ordered Mg₀.₇₅Zn₀.₂₅O (P4/mmm), (001) in-plane biaxial strain of -0.8% by r²SCAN => energy relative to the unstrained cell 1.368 meV/atom, mean in-plane stress, positive in tension -2.763 GPa